DFT results

At the PET-OMAD-S (machine-learned potential) level, orthorhombic TaAg₆Pt₂ [No. 71] shows an atomic volume of 16.3 Å3/atom.
According to PBEsol+D3, tetragonal K₂TeBr₄ [No. 139] has a B0 of 13 GPa.